Simulation summary

With r2SCAN+D3(BJ), we obtain for PtS$_8$SnZr$_2$ in C2/m, No. 12 an average distance between Pt and its 6 nearest neighbours of 2.426 angstrom and an average distance between Sn and its 6 nearest neighbours of 2.564 angstrom.